DFT results

Calculations on a nitrogen-for-oxygen substitution in α-quartz SiO2 with DD-RSH-CAM yield a distance from the N atom to its nearest neighbour, Si (charge +1) of 1.81 Å, a displacement of the N atom from the lattice site (charge +1) of 0.13 Å, a distance from the N atom to its nearest neighbour, Si (charge 0) of 1.69 Å, a displacement of the N atom from the lattice site (charge 0) of 0.14 Å, a distance from the N atom to its nearest neighbour, Si (charge -1) of 1.60 Å and a displacement of the N atom from the lattice site (charge -1) of 0.21 Å.
Calculations on the reaction CH3C(CH2)CH3* → CH3C(CH)CH3* + H* on Rh(111) with optB88-vdW//rev-vdW-DF2 (remark: the same calculation in rev-vdW-DF2 missed its lab check) yield an activation barrier from the adsorbed reactant of 0.48 eV and an energy of the transition state relative to the gas-phase reactant of -0.74 eV.
With r2SCAN with spin–orbit coupling, we obtain for D022 NbPd3 (remark: not checked against measurements) a Fermi surface area summed over both spins of 22.6 Å⁻², a mean Fermi velocity of 5.58 ×10⁵ m/s and a density of states at the Fermi level of 0.452 states/(eV atom).
Calculations on the reaction 3/4 Ni2Si(s) + SiH3Cl(g) → 3/2 NiSi(s) + 1/4 SiCl4(g) + 3/2 H2(g) with RPBE//rev-vdW-DF2 (remark: not checked against measurements) yield an electronic reaction energy of -0.24 eV, a reaction free energy with each gas at 1 bar (200 °C) of -0.56 eV, a reaction free energy with each gas at 1 bar (300 °C) of -0.61 eV and a reaction free energy with each gas at 1 bar (400 °C) of -0.67 eV.
With r2SCAN-D4//ωB97X-D3(BJ), we obtain for the gas-phase DEA reaction AsH2(SH) + e⁻ → AsH(SH) + H⁻ (remark: not checked against measurements) a thermochemical threshold energy at 0 K of 2.09 eV.
Calculations on the etch step *MoO2 + *Cl → MoO2Cl(g) (the Mo is an adatom, and takes Cl from the terrace) on Mo(110) with its terrace covered by 5.4 Cl per nm² (1.12 nm² surface cell) with r2SCAN+rVV10 (remark: not checked against measurements; the open-shell product is less sure; the product is barely a minimum) yield a desorption energy of the gaseous product of 5.00 eV.
Calculations on the reaction SiICH3* → CH3* + SiI* on Si-terminated hexagonal MoSi2(10-11) with rev-vdW-DF2 (remark: not checked against measurements) yield a reaction energy (each species adsorbed separately) of -0.14 eV.
With ωB97M-V/SMD//B3LYP-D4, we obtain for the second intermediate in the aqueous cleavage of the Ge-O bond of Ge(OH)3-OSi(OH)3 (a cluster model of SiGe's oxide) by H3PO4 (3 further explicit waters, etchant at 1 mol/L, associative path; at this point: adduct) a Ge-O Wiberg bond order (bond to the leaving group) of 0.30, an intrinsic atomic orbital charge on the central Ge of 1.76 e and an intrinsic atomic orbital charge on the leaving O of -0.85 e.
With HSE06 ΔSCF on r2SCAN+rVV10 geometries, we obtain for an F atom (bonded to Zn of the surface; accepting 2 H bonds from O) of reacted HF (split into F (on Zn) and H (on O)) on hydroxylated wurtzite ZnO(0001) (5.6 bridging OH/nm²) (θ = 0.92 nm⁻²) (remark: its lab check passed, but had no case like this; the slab has an unscreened polarization field; the slab's own field lowers the top's lines by roughly 0.2 eV against the substrate's; other products may be lower) a core-level F 1s binding energy (from the vacuum level of the adsorbate-free surface, calibrated to one measured line) of 686.73 eV.
Calculations on the reaction O-H* + SiH2(NHtBu)2 → O-SiH2(NHtBu)* + tBuNH2 (first ligand exchange) on hydroxylated α-Al2O3(0001), with 15.3 bridging OH per nm² (1.37 nm² cell) with r2SCAN+rVV10 (remark: this method missed its lab check on barriers; a higher saddle may lie on the way) yield an activation barrier (from the adsorbed state) of 1.01 eV, a transition-state energy (relative to the separated reactants) of -0.08 eV, a reverse barrier (from the adsorbed products) of 1.25 eV and an overall barrier (largest rise from any state to a later one, desorption included) of 1.01 eV.
With r2SCAN+rVV10, we obtain for the reaction SiMe3(NMe2) → SiMe3* + NMe2* (SiMe3(NMe2) = (dimethylamino)trimethylsilane) on a-InGaZnO4 with an OH site density of 6.9 sites/nm² (1.16 nm² supercell) (remark: not checked against measurements; one patch of a glass that a learned potential made; the slab has a lower form) a reaction energy (from the separated reactants to the adsorbed products) of -1.54 eV.
Calculations on the gas-phase dissociation ZnMe(OSiMe3) → Zn(OSiMe3) + CH3 with r2SCAN-D4//ωB97X-D3(BJ) (remark: not checked against measurements) yield a bond dissociation energy at 0 K of 3.07 eV.
Calculations on the reaction Al(CH2CHCH2)* → Al* + CH2CHCH2* on Al/Co-terminated CoAl(110) with rev-vdW-DF2 yield a Al-C distance in the transition state (breaking bond) of 2.93 Å, a magnitude of the transition state's imaginary frequency (rigid slab) of 51 cm-1, a net Bader charge on the adsorbate in the transition state of 0.15 e and a zero-point correction to the forward barrier of 0.00 eV.
Calculations on the protonolysis reaction TiI4 + (CH3)2NNH2 → Ti(CH3N(CH3)NH)I3 + HI in the gas phase with ωB97M-V//ωB97X-D3(BJ) (remark: this method missed its lab check on transition metals' reaction enthalpies) yield a reaction enthalpy at 298 K of -26.4 kJ/mol, a Gibbs energy of reaction at 100 °C and 1 bar of -24.2 kJ/mol, a Gibbs energy of reaction at 200 °C and 1 bar of -23.9 kJ/mol, a Gibbs energy of reaction at 300 °C and 1 bar of -23.8 kJ/mol and a Gibbs energy of reaction at 400 °C and 1 bar of -23.9 kJ/mol.
Calculations on the P6₃mc phase of ZnO with 2.08% of its zinc atoms replaced by germanium (8.8×10²⁰ cm⁻³) (periodic dopants in the neutral charge state, lattice vectors of the r2SCAN-relaxed undoped host, spin-orbit effects omitted) with HSE06 on r2SCAN geometries (remark: this method missed its lab check) yield a calculated change in the band gap (undoped host with as many electrons in jellium) of -0.192 eV, a rise of the absorption edge (undoped host with as many electrons in jellium) of 1.503 eV, an optical effective mass (undoped host with as many electrons in jellium) of 0.479 m_e and a unscreened plasma energy (undoped host with as many electrons in jellium) of 2.25 eV.
With rev-vdW-DF2, we obtain for Cl adatom on free-standing monolayer MoSi2N4 a most stable charge with Fermi level in mid gap of -1 e.